DFT results

In$_4$CdI$_6$ [P4/mnc] by r2SCAN+rVV10 -> net magnetic moment μ 0.0 μ_B/atom